Calculated properties

Li₂NbNi₉Cu₂Sb₄ [I4/mmm, no. 139] by DFT-r2SCAN -> atomic volume 14.0 Å³/atom
TlTe₂ [Pnnm, no. 58] by r²SCAN+rVV10 -> density 7.73 g/cc, cohesion energy 2.51 eV atom⁻¹, DOS at the Fermi level 0.322 per eV per atom
CsSb4O6I [P6/mmm] by DFT-r2SCAN -> magnetic moment 0.00 μ_B/atom
RbTa₂S₄ [Pmmn, no. 59] by DFT-r2SCAN -> heat of formation -1.42 eV atom⁻¹
Cu₂W₄O₁₁Te₂ [Immm, no. 71] by DFT-r2SCAN -> heat of formation -1.77 eV atom⁻¹
TbMg₂Ni [Cmcm, no. 63] by DFT-r2SCAN -> atomic volume 20.6 Å³/atom
Li₃Ga₄AsTe₆ [R3, no. 146] by DD-r²SCANH with spin-orbit coupling -> bandgap difference (lowest direct − fundamental, DD-r2SCANH) 0.00 eV
V₂OF₈ [P1̄, no. 2] by r²SCAN+U+rVV10 -> atomic volume 12.3 Å³/atom